Task: estimate the DFT (r2SCAN) result for Zn substituting for In in Ba5Pt2In (Fmmm) (1 in 4).
Answer: N(E) within ~0.4 eV of EF 0.734 states/eV per atom

Task: estimate the DFT (LDA) result for B2 cobalt monosilicide.
Answer: N(E) within ~0.4 eV of EF 0.823 states/eV per atom, DOS spin polarization near EF -12.56 % and highest spin magnetic moment among all atomic sites 0.259 μB

Q: What does DFT (r2SCAN) give for CoPt₃ (P-6m2)?
A: The N(E) within ~0.4 eV of EF is 0.911 states/eV per atom, the DOS spin polarization near EF is -39.71 % and the highest spin magnetic moment among all atomic sites is 2.269 μB.
In experiments on CoPt3 (Cu3Au type, Pm-3m), the ordered moment is 1.64 μB (for Co, atomically ordered).

Task: estimate the DFT-PBEsol result for a neutral Al vacancy (site 4 of 6) in Re4Al11 (P-1) (30-atom cell).
Answer: N(E) within ~0.4 eV of EF 0.389 states/eV per atom

Q: What does optB88-vdW give for Ni(Pt) (4-fold site) in Y₂Pt₃ZnGa₄ (C222) (1 out of 9)?
A: The N(E) within ~0.4 eV of EF is 0.506 states/eV per atom.

Task: estimate the optB88-vdW result for Y8Bi2Te3S3 (C2/m).
Answer: N(E) within ~0.4 eV of EF 0.432 states/eV per atom

Q: What does hybrid DFT (HSE06) give for CaAg2Zn9 (C2/m)?
A: The N(E) within ~0.4 eV of EF is 0.185 states/eV per atom.

Q: What does HISS+SOC give for B(C) (next to 6 Ta) in Zr₂Ta₂MoC₅ (Cm) (1 out of 15)?
A: The N(E) within ~0.4 eV of EF is 0.217 states/eV per atom.

Task: estimate the r2SCAN+rVV10 result for a neutral V vacancy in Ta5VCN5 (P3m1) (48-atom cell).
Answer: N(E) within ~0.4 eV of EF 0.343 states/eV per atom, DOS spin polarization near EF 19.86 %, net spin magnetisation per cell 1.317 μB and highest spin magnetic moment among all atomic sites 0.585 μB

Task: estimate the DFT (r2SCAN) result for Fe(Ni) in dinickel boride (Ni₂B) (I4/mcm) (1 out of 16).
Answer: N(E) within ~0.4 eV of EF 0.607 states/eV per atom, DOS spin polarization near EF -11.34 %, net spin magnetisation per cell 3.472 μB and highest spin magnetic moment among all atomic sites 2.615 μB

Task: estimate the r2SCAN+SOC result for Ti₂W₄CN₅ (P3m1).
Answer: N(E) within ~0.4 eV of EF 0.406 states/eV per atom

Task: estimate the TM result for Nb₂Mn₃Pt (R-3m).
Answer: N(E) within ~0.4 eV of EF 1.044 states/eV per atom